First-principles data

According to r²SCAN+rVV10 shifted to the HSE06 gap, CeP2Se6 in P42/m has a refractive index at 589 nm (across c) of 2.42 and a refractive index at 589 nm (along c) of 2.06.